crystal  system  method  remark  adsorbate binding energy Eb (more negative = stronger binding) [eV]
acetone adsorbed on dried amorphous SiO2, with strained, exposed Si and 1.4 free OH per nm²  non-dissociative adsorption, θ = 0.69 nm⁻²  HSE06-D3//r2SCAN+rVV10  the same calculation in r2SCAN+rVV10 missed its lab check; one small patch, and a learned potential made the glass; the surface is metastable, as it has a lower form; at best metastable, as a reacted form is lower in r2SCAN+rVV10  -1.36